Computed values

Task: estimate the r2SCAN result for the B-Ge pair (B(Si)–Ge(Si)) in Si (q = -1, C3v).
Answer: mean distance from B to 3 Si neighbours (for the defect's B, 64-site cell, one k-point) 2.083 Å and net spin moment 0 μB